Crystal  Case  Theory  Remark  Result
CHC adsorbed on Ru(0001) with an N precoverage of 5.9 nm⁻²  in-plane cell area 1.02 nm²  rev-vdW-DF2  -  sum of net atomic Bader charges over the adsorbate -0.63 e; adsorption-induced work function shift Δφ -0.26 eV; top harmonic vibrational frequency of the adsorbed species 3050 1/cm
cyclo-CCCH(O)CCHCH adsorbed on Mo(111)  -  rev-vdW-DF2  -  sum of net atomic Bader charges over the adsorbate -2.28 e; ΔΦ upon adsorption (1 adsorbate per 1.2 nm²) -0.07 eV; top harmonic vibrational frequency of the adsorbed species 3080 1/cm
1,3-dimethylimidazol-2-ylidene adsorbed on amorphous SiO2 with 4.1 F per nm²  coverage 0.69 × 10¹⁴ cm⁻², molecular state  r²SCAN+rVV10  one small patch, and a learned potential made the glass; the surface is metastable, as it has a lower form  adsorbate charge state from Bader charge analysis (net charge, electron gain negative) 0.13 e; adsorption-induced vacuum level shift -0.85 eV